Simulation summary

transition-state theory on optB88-vdW//r²SCAN+rVV10 predicts that the reaction [C2H6N]* + Ru(chd)(CO)3 → [C2H6N]Ru(chd)(CO)2* + CO (Ru(chd)(CO)3 = tricarbonyl(1,3-cyclohexadiene)ruthenium) at a full inhibitor layer of bis(dimethylamino)dimethylsilane (bound by SiMe2(NMe2)2 → SiC4H12N* + C2H6N*; 1.1 per nm²) on TiN (100), bare (in-plane cell area 1.78 nm², pressure of the gas 10 Pa) (remark: not checked against measurements; a spectator ligand has slipped on or left its metal; from a constrained structure, not a true saddle; its electronic state is in doubt; the true top may be higher; with estimated vibrations) has a Arrhenius activation energy of the reaction from the adsorbed state (250 °C) of 2.21 eV, a log10 of the rate constant of the reaction from the adsorbed state in s⁻¹ (250 °C) of -8.2, a log10 of the reverse rate constant in s⁻¹ (250 °C) of 3.3 and a log10 of the reaction probability per collision (250 °C) of -19.9. transition-state theory on rev-vdW-DF2//r²SCAN+rVV10 gives the reaction O-H* + MoO2Br2 → O-MoO2Br* + HBr on amorphous TiO₂ with 4.1 OH/nm² (in-plane cell area 1.46 nm², pressure of the gas 10 Pa) (remark: this method missed its lab check on sticking probabilities; a higher saddle may lie on the way; a lower path may exist; one patch of a glass that a learned potential made) a Arrhenius activation energy of the reaction from the adsorbed state (250 °C) of 0.31 eV, a log10 of the rate constant of the reaction from the adsorbed state in s⁻¹ (250 °C) of 10.3, a log10 of the reverse rate constant in s⁻¹ (250 °C) of 10.8 and a log10 of the reaction probability per collision (250 °C) of -0.2. transition-state theory on rev-vdW-DF2//r²SCAN+rVV10 gives the reaction Ru(PhEt)(Et-chd) → Ru(PhEt)* + Et-chd* (Ru(PhEt)(Et-chd) = (1-ethyl-1,4-cyclohexadiene)(ethylbenzene)ruthenium) on bare Ru(0001) surface (in-plane cell area 1.01 nm², pressure of the gas 10 Pa) (remark: this method missed its lab check on sticking probabilities; a higher saddle may lie on the way; crowded by its periodic images; the adsorbed molecule has a nearly broken bond) a Arrhenius activation energy of the reaction from the adsorbed state (250 °C) of 1.24 eV and a log10 of the rate constant of the reaction from the adsorbed state in s⁻¹ (250 °C) of 2.5. transition-state theory on optB88-vdW//r²SCAN+rVV10 gives the reaction O-H* + MoO2Cl2 → O-MoO2Cl* + HCl at a full inhibitor layer of HCOOH (bound by HCOOH + OH* → CHO2* + H2O; 4.1 per nm²), less one molecule per cell, on amorphous SiO₂ with 4.1 OH/nm² (in-plane cell area 1.45 nm², pressure of the gas 10 Pa) (remark: not checked against measurements; one patch of a glass that a learned potential made; the slab has a lower form; with estimated vibrations) a Arrhenius activation energy of the reaction from the adsorbed state (400 °C) of 1.36 eV, a log10 of the rate constant of the reaction from the adsorbed state in s⁻¹ (400 °C) of 3.1, a log10 of the reverse rate constant in s⁻¹ (400 °C) of 9.2, a Arrhenius activation energy of desorption of the gaseous product (400 °C) of 0.43 eV, a log10 of the rate constant of desorption of the gaseous product in s⁻¹ (400 °C) of 12.5 and a log10 of the reaction probability per collision (400 °C) of -7.0. transition-state theory on ωB97M-V//r²SCAN+rVV10 predicts that the reaction N-H* + Si3H8 → N-SiH2(SiH3)* + SiH4 on a-Si₃N₄ slab terminated by NH₂ (4.3 nm⁻²) and NH (4.3 nm⁻²) (in-plane cell area 1.16 nm², pressure of the gas 10 Pa) (remark: r2SCAN+rVV10 missed its lab check on sticking probabilities; its edge-sharing tetrahedra may be unusually reactive; one patch of a glass that a learned potential made; other bonds change too; the saddle may be that of another motion; the slab has a lower form) has a Arrhenius activation energy of the reaction from the adsorbed state (250 °C) of 1.18 eV, a log10 of the rate constant of the reaction from the adsorbed state in s⁻¹ (250 °C) of 1.2, a log10 of the reverse rate constant in s⁻¹ (250 °C) of -5.5 and a log10 of the reaction probability per collision (250 °C) of -10.2. transition-state theory on rev-vdW-DF2//r²SCAN+rVV10 gives the reaction HfCl4 → HfCl3* + Cl* at a full inhibitor layer of 3-hexyne (bound by hexyne → C6H9* + H*; 2.6 per nm²) on clean C54-TiSi₂(001) (in-plane cell area 1.57 nm², pressure of the gas 10 Pa) (remark: not checked against measurements; an unconfirmed saddle; other bonds change too; the slab has a lower form; with estimated vibrations) a Arrhenius activation energy of the reaction from the adsorbed state (250 °C) of 1.29 eV, a log10 of the rate constant of the reaction from the adsorbed state in s⁻¹ (250 °C) of -0.5, a log10 of the reverse rate constant in s⁻¹ (250 °C) of 11.1 and a log10 of the forward rate per site in s⁻¹, ignoring the reverse reaction (250 °C) of -10.4. transition-state theory on optB88-vdW//r²SCAN+rVV10 gives the reaction MoCp2H2 → C10H11Mo* + H* (by C-H scission; MoCp2H2 = bis(cyclopentadienyl)dihydridomolybdenum) at a full inhibitor layer of acetic acid (bound by AcOH → C2H3O2* + ½ H2; 7.4 per nm²), less one molecule per cell, on bare W(110) surface (in-plane cell area 1.48 nm², pressure of the gas 10 Pa) (remark: not checked against measurements; a higher saddle may lie on the way; with estimated vibrations) a Arrhenius activation energy of the reaction from the adsorbed state (250 °C) of 3.25 eV, a log10 of the rate constant of the reaction from the adsorbed state in s⁻¹ (250 °C) of -19.1 and a log10 of the reaction probability per collision (250 °C) of -31.8. transition-state theory on rev-vdW-DF2//r²SCAN+rVV10 predicts that the reaction [C6H5N]H* + MoO2Br2 → [C6H5N]MoO2Br* + HBr at a full inhibitor layer of aniline (bound by aniline → C6H6N* + ½ H2; 2.6 per nm²) on bare Mo(110) surface (in-plane cell area 1.54 nm², pressure of the gas 10 Pa) (remark: not checked against measurements; with estimated vibrations) has a Arrhenius activation energy of the reaction from the adsorbed state (400 °C) of 1.51 eV, a log10 of the rate constant of the reaction from the adsorbed state in s⁻¹ (400 °C) of 1.9, a log10 of the reverse rate constant in s⁻¹ (400 °C) of 6.6 and a log10 of the reaction probability per collision (400 °C) of -10.4. transition-state theory on rev-vdW-DF2//r²SCAN+rVV10 predicts that the reaction [C4H9S]* + HfCpCl3 → Cl* + [C4H9S]Hf(C5H5)Cl2 (HfCpCl3 = trichloro(cyclopentadienyl)hafnium) at a full inhibitor layer of butanethiol (bound by BuSH → C4H9S* + ½ H2; 6.1 per nm²), less one molecule per cell, on bare Cu(111) surface (in-plane cell area 1.48 nm², pressure of the gas 10 Pa) (remark: not checked against measurements; from a constrained structure, not a true saddle; the top may be a constrained point on the way into the layer; with estimated vibrations) has a Arrhenius activation energy of the reaction from the adsorbed state (250 °C) of 2.09 eV, a log10 of the rate constant of the reaction from the adsorbed state in s⁻¹ (250 °C) of -7.4 and a log10 of the reaction probability per collision (250 °C) of -21.5. transition-state theory on rev-vdW-DF2//r²SCAN+rVV10 predicts that the reaction Ru(tmm)(CO)3 → Ru(tmm)(CO)2* + CO (Ru(tmm)(CO)3 = tricarbonyl(trimethylenemethane)ruthenium) on a-Si₂N₂O with mixed termination (1.7 NH₂ + 3.4 OH + 3.4 NH per nm²) (in-plane cell area 1.18 nm², pressure of the gas 10 Pa) (remark: this method missed its lab check on sticking probabilities; its edge-sharing tetrahedra may be unusually reactive; one patch of a glass that a learned potential made; the slab has a lower form; with estimated vibrations) has a Arrhenius activation energy of the reaction from the adsorbed state (250 °C) of 1.65 eV, a log10 of the rate constant of the reaction from the adsorbed state in s⁻¹ (250 °C) of -2.5, a log10 of the reverse rate constant in s⁻¹ (250 °C) of 9.4 and a log10 of the reaction probability per collision (250 °C) of -14.7. transition-state theory on HSE06-D3(BJ)//r²SCAN+rVV10 predicts that the reaction O-H* + BCl3 → O-BCl2* + HCl on amorphous HfO₂ with 6.7 OH/nm² (in-plane cell area 1.19 nm², pressure of the gas 10 Pa) (remark: r2SCAN+rVV10 missed its lab check on sticking probabilities; includes a surface proton's move; one patch of a glass that a learned potential made; the products lie above the transition state; the saddle covers only an earlier part of the step; with estimated vibrations) has a Arrhenius activation energy of the reaction from the adsorbed state (250 °C) of 0.37 eV and a log10 of the rate constant of the reaction from the adsorbed state in s⁻¹ (250 °C) of 9.6. transition-state theory on HSE06-D3(BJ)//r²SCAN+rVV10 gives the reaction [C8H17S]* + MoCl5 → Cl* + [C8H17S]MoCl4 at a full inhibitor layer of 1-octanethiol (bound by OctSH + OH* → C8H17S* + H2O; 4.5 per nm²), less one molecule per cell, on amorphous Al₂O₃ with 7.2 OH/nm² (in-plane cell area 1.11 nm², pressure of the gas 10 Pa) (remark: not checked against measurements; from a constrained structure, not a true saddle; one patch of a glass that a learned potential made; the slab has a lower form; the true top may be higher; with estimated vibrations) a Arrhenius activation energy of the reaction from the adsorbed state (400 °C) of 0.68 eV, a log10 of the rate constant of the reaction from the adsorbed state in s⁻¹ (400 °C) of 8.1 and a log10 of the reaction probability per collision (400 °C) of -0.3. transition-state theory on optB88-vdW//r²SCAN+rVV10 predicts that the reaction [C4H9S]* + HfCl4 → Cl* + [C4H9S]HfCl3 at a full inhibitor layer of butanethiol (bound by BuSH → C4H9S* + ½ H2; 6.1 per nm²), less one molecule per cell, on bare Co(0001) (1.47 nm² cell, gas at 10 Pa) (remark: not checked against measurements; from a constrained structure, not a true saddle; the products lie above the transition state; the top may be a constrained point on the way into the layer; with estimated vibrations) has a Arrhenius activation energy of the reaction from the adsorbed state (250 °C) of 0.64 eV, a log10 of the rate constant of the reaction from the adsorbed state in s⁻¹ (250 °C) of 7.4 and a log10 of the reaction probability per collision (250 °C) of -12.3. transition-state theory on ωB97M-V//r²SCAN+rVV10 gives the reaction O-H* + HfCp2Me2 → O-Hf(C5H5)2Me* + CH4 (HfCp2Me2 = bis(cyclopentadienyl)dimethylhafnium) on hydroxylated m-ZrO₂(1̄11), bridging OH coverage 4.5 nm⁻² (in-plane cell area 1.33 nm², pressure of the gas 10 Pa) (remark: r2SCAN+rVV10 missed its lab check on sticking probabilities; includes a rearrangement of the surface) a Arrhenius activation energy of the reaction from the adsorbed state (250 °C) of 0.46 eV and a log10 of the rate constant of the reaction from the adsorbed state in s⁻¹ (250 °C) of 7.5. transition-state theory on r²SCAN+rVV10 predicts that the reaction RuO4 → RuO3* + O* on bare tetragonal W2N(001), of the β-Mo2N type (1.46 nm² cell, gas at 10 Pa) (remark: this method missed its lab check on sticking probabilities; a higher saddle may lie on the way; other bonds change too; the saddle may be that of another motion; the slab has a lower form) has a Arrhenius activation energy of the reaction from the adsorbed state (250 °C) of 1.04 eV, a log10 of the prefactor of the reaction from the adsorbed state in s⁻¹ (250 °C) of 13.7, a log10 of the rate constant of the reaction from the adsorbed state in s⁻¹ (250 °C) of 3.6 and a log10 of the forward rate per site in s⁻¹, ignoring the reverse reaction (250 °C) of 3.5. transition-state theory on HSE06-D3(BJ)//r²SCAN+rVV10 gives the reaction O-H* + Hf(NMe2)4 → O-Hf(NMe2)3* + HNMe2 (Hf(NMe2)4 = tetrakis(dimethylamido)hafnium) at a full inhibitor layer of (dimethylamino)trimethylsilane (bound by SiMe3(NMe2) + H* → SiC3H9* + C2H7N; 2.7 per nm²), less one molecule per cell, on a-WO₃ with 4.1 OH/nm² (W native oxide model) (in-plane cell area 1.46 nm², pressure of the gas 10 Pa) (remark: not checked against measurements; from a constrained structure, not a true saddle; its electronic state is in doubt; may be too low, as electrons probably enter the slab's coarsely sampled conduction band; one patch of a glass that a learned potential made; the top may be a constrained point on the way into the layer; with estimated vibrations) a Arrhenius activation energy of the reaction from the adsorbed state (250 °C) of 1.80 eV, a log10 of the rate constant of the reaction from the adsorbed state in s⁻¹ (250 °C) of -7.7, a log10 of the reverse rate constant in s⁻¹ (250 °C) of 3.6 and a log10 of the reaction probability per collision (250 °C) of -19.5. transition-state theory on rev-vdW-DF2//r²SCAN+rVV10 predicts that the reaction O-H* + HfCp(OMe)3 → O-Hf(C5H5)(OMe)2* + MeOH (HfCp(OMe)3 = (cyclopentadienyl)trimethoxohafnium) on amorphous Ta₂O₅ with 4.7 OH/nm² (in-plane cell area 1.27 nm², pressure of the gas 10 Pa) (remark: this method missed its lab check on sticking probabilities; includes a rearrangement of the surface; one patch of a glass that a learned potential made; the slab has a lower form; with estimated vibrations) has a Arrhenius activation energy of the reaction from the adsorbed state (250 °C) of 0.33 eV and a log10 of the rate constant of the reaction from the adsorbed state in s⁻¹ (250 °C) of 10.9. transition-state theory on r²SCAN+rVV10 predicts that the reaction O-H* + Ti(NMe2)4 → O-Ti(NMe2)3* + HNMe2 (Ti(NMe2)4 = tetrakis(dimethylamido)titanium) on Cu₂O(100) surface bearing 5.6 bridging OH groups per nm², representing the native oxide of copper (in-plane cell area 1.43 nm², pressure of the gas 10 Pa) (remark: this method missed its lab check on sticking probabilities) has a Arrhenius activation energy of the reaction from the adsorbed state (250 °C) of 0.10 eV, a log10 of the prefactor of the reaction from the adsorbed state in s⁻¹ (250 °C) of 10.6, a log10 of the rate constant of the reaction from the adsorbed state in s⁻¹ (250 °C) of 9.6, a log10 of the reverse rate constant in s⁻¹ (250 °C) of 6.9 and a log10 of the reaction probability per collision (250 °C) of 0.0.